DFT results

At the DFT (r2SCAN) level, an H atom (neighbours Ga at 1.61 Å (which has 3 O), Zn at 1.75 Å (3 O); nearest O at 2.53 and 2.66 Å) at interstitial H (charge -1; as H on metal; nearest metals Ga at 1.6 Å, Zn at 1.7 Å, In at 2.9 Å, Zn at 3.0 Å and Zn at 3.5 Å) in InGaZnO4 in the amorphous phase (remark: such values missed their lab check, which had only other elements; a learned potential made the glass; usually not the lowest form at this charge; includes a lasting rearrangement of the glass) shows an electric quadrupole coupling constant C_Q of the ²H nucleus of 0.056 MHz and a quadrupole asymmetry parameter η of 0.62.